| Compound | Symmetry | System | Theory | Computed E_g [eV] |
|---|---|---|---|---|
| (100)-oriented Ga2Pd6Sc surface | C2/m | 7.6 Å thick film | HSE06 hybrid DFT | 0.00 |
| (10-10)-oriented Ni3PtCo3 surface | P63/m | 11.5 Å thick film | HSE06 hybrid DFT | 0.00 |